* slab model of the orthorhombic Pca21 ZrO$_2$ (011) surface (free-standing, 8 cation layers), polar c axis, 1 O replaced by N on the positive surface and as many H⁺ adsorbed on the negative surface per 38 Å² cell: r2SCAN on r2SCAN+rVV10 geometries (remark: not checked against measurements; the bare film is only metastable) reaction energy per pair of surface charges added to the bare film, consuming NH$_3$ and releasing H$_2$O (negative = favorable) 0.531 eV
* slab model of the orthorhombic Pca21 Hf$_{0.5}$Zr$_{0.5}$O$_2$ (011) surface (free-standing, 8 cation layers), spontaneous polarization along c, Hf/Zr/Hf/Zr plane sequence, 1 OH⁻/37 Å² added to the + face, 1 H⁺/37 Å² to the − face: LDA on r2SCAN+rVV10 geometries (remark: not checked against measurements; the bare film is only metastable) H$_2$O adsorption energy per pair of charges placed on the faces, relative to the clean slab (negative if exothermic) -2.949 eV
* antipolar o-HfO$_2$ (100) film (Pbca, freestanding, 6 cation layers thick), planes indexed using lattice constants 10.0, 5.2, 5.0 Å, after adsorption of 2 H$_2$O on each face of the 26 Å² cell: LDA on r2SCAN+rVV10 geometries (remark: the same calculation in r2SCAN+rVV10 missed its lab check; the bare film is only metastable) energy of adsorption on the initially bare film, per H$_2$O (negative when energetically favoured) -2.149 eV